Computed values

CsK2TlCl4 (P2/m) by r2SCAN+rVV10 -> energy above the convex hull 32 meV/atom, cohesive energy Ec 3.28 eV per atom, density ρ 3.47 g/cm3, formation enthalpy with spin-orbit coupling -1.979 eV per atom
Mg5InGa6 (Immm) by r2SCAN -> K0 54 GPa